Computed values

With DFT-HSE06, we obtain for Se on O's site in monoclinic HfO2 in P21/c (charge +3, spin 1/2, on the O site with 3 Hf at a mean 2.08 Å, about C1 symmetry, nucleus: O with 1 Se at 1.98 Å and 3 Hf at 2.13 to 2.24 Å, 1.98 Å from the atom with the most spin) (remark: this charge is never the stable one) a principal component of A(¹⁷O) with the smallest absolute value of -6.11 MHz, an oxygen-17 hyperfine interaction tensor eigenvalue with the middle absolute value of -8.77 MHz, a ¹⁷O principal hyperfine coupling constant (largest in magnitude) of -55.0 MHz and a core-polarization contribution to the ¹⁷O isotropic hyperfine coupling constant of 11.9 MHz.